* cubic TaFeIrGa (space group F-43m, #216): r2SCAN meta-GGA absolute local spin moment on Fe including SOC 2.10 μB
* FrAgPuS3 (space group Cmcm): r²SCAN+rVV10 saturation magnetic polarisation J_s 0.28 T
* Ba2YO4 (space group I4/mmm): r2SCAN meta-GGA stiffness matrix element C11 150 GPa, stiffness matrix element C12 52.5 GPa, stiffness matrix element C13 59.8 GPa, stiffness matrix element C33 164 GPa, stiffness matrix element C44 35.4 GPa, stiffness matrix element C66 41.7 GPa
* CuAlHfS4 (space group Imma): r²SCAN shifted to the HSE06 gap refractive index along the a axis at 589 nm 3.07, n_b(589 nm) 3.12, refractive index n_c at 589 nm 3.02
* ScNi3CuB (space group P6/mmm): r2SCAN meta-GGA distance between the nearest nickel and boron atoms 1.98 Å, distance between the nearest nickel and copper atoms 2.45 Å, distance between the nearest scandium and nickel atoms 2.81 Å, distance between the nearest scandium and copper atoms 2.82 Å
* Y(OH)Se (space group P21/m): r2SCAN meta-GGA V_zz at the H nucleus 4.02 ×10²¹ V/m², (V_xx − V_yy)/V_zz at the H site 0.01, H quadrupolar coupling constant C_Q (absolute value) 0.277 MHz, highest ν_NQR(H) 0.209 MHz, V_zz at the Se nucleus 3.15 ×10²¹ V/m², (V_xx − V_yy)/V_zz at the Se site 0.51
* monoclinic RbBe2F5 (space group C2, #5): r2SCAN meta-GGA m_e* 0.59 m₀
* orthorhombic La3Mg2Co (space group Cmmm, #65): r2SCAN meta-GGA bandwidth of hyperbolic dispersion 0.00 eV, average interband ε₂ between 800 and 2500 nm 48
* orthorhombic Cs2CoCrSe4 (space group Fddd, #70): r²SCAN+rVV10 cell volume per atom 31.9 Å3/atom
* orthorhombic BaCo2Ge2 (space group Fddd, #70): r2SCAN meta-GGA Co quadrupolar coupling constant C_Q (absolute value) 33.2 MHz, highest ν_NQR(Co) 6.51 MHz, V_zz at the Ge nucleus 10.8 ×10²¹ V/m², (V_xx − V_yy)/V_zz at the Ge site 0.40, Ge quadrupolar coupling constant C_Q (absolute value) 51.4 MHz, highest ν_NQR(Ge) 8.46 MHz
* hexagonal rubidium nickel fluoride (space group P6_3/mmc, #194): r²SCAN+U Curie point 106 K, magnetic transition temperature (MFA) 181 K, Θ_CW -165 K, bandwidth of the spin-wave dispersion 64 meV, quadratic spin-wave dispersion coefficient 248 meV Å², micromagnetic exchange constant 0.94 pJ/m [measured: Curie temperature = 139 K, Curie-Weiss temperature = -300 K (6H, Curie-Weiss susceptibility fit)]
* orthorhombic HfTiRu (space group Amm2, #38): r2SCAN meta-GGA distance between the nearest titanium and ruthenium atoms 2.56 Å, distance between the nearest hafnium and ruthenium atoms 2.74 Å
* hexagonal TiMn6Ge6 (space group P6/mmm, #191): r2SCAN meta-GGA ε_2^inter(3 eV) 15, ε_2^inter(5 eV) 12
* tetragonal SrY2PdO5 (space group P4/mbm, #127): r2SCAN meta-GGA K/G 2.78, longitudinal sound velocity 5.85 km/s, shear wave velocity 2.89 km/s, mean sound velocity v_m 3.24 km/s, Debye temperature 406 K, minimum lattice contribution to the thermal conductivity 1.1 W/(m·K)
* cubic TiWMoMn (space group F-43m, #216): r2SCAN meta-GGA calculated E_gap 0.00 eV
* wurtzite zinc polonide: HSE06 hybrid DFT calculated E_gap 0.54 eV
* trigonal Dy2TmN3 (space group P-3m1, #164): r2SCAN meta-GGA m_e* 0.19 m₀
* monoclinic MnH2P3O10·2H2O (space group P2/c, #13): HSE06 hybrid DFT calculated minimum vertical gap between the valence and conduction bands 3.58 eV
* monoclinic La2CuPtO6 (space group P2_1/c, #14): r²SCAN+U ⟨q_Bader⟩(La) 2.17 e, ⟨q_Bader⟩(Cu) 1.24 e, ⟨q_Bader⟩(Pt) 1.51 e, ⟨q_Bader⟩(O) -1.18 e
* orthorhombic Cs2OsO5 (space group Fmm2, #42): r²SCAN + spin-orbit coupling valence-band spin splitting 0.00 meV, conduction band spin-splitting energy 21 meV, spin-splitting parameter α of the conduction band 0.12 eV Å
* Nb2V3Al (space group P63/mmc): r2SCAN meta-GGA real part of the dielectric constant at a wavelength of 633 nm -2.1, imaginary part of the dielectric constant at a wavelength of 633 nm 27
* triclinic C9H4OF4 (space group P1, #1): r²SCAN+rVV10 calculated minimum vertical gap between the valence and conduction bands 3.62 eV
* cubic Ag2CuSn (space group F-43m, #216): r2SCAN meta-GGA NN Ag–Ag separation 2.83 Å, distance between the nearest silver and copper atoms 2.83 Å, distance between the nearest silver and tin atoms 2.83 Å
* monoclinic La2AgC2 (space group C2/c, #15): r2SCAN meta-GGA NN C–C separation 1.33 Å, distance between the nearest lanthanum and carbon atoms 2.49 Å, distance between the nearest lanthanum and silver atoms 3.21 Å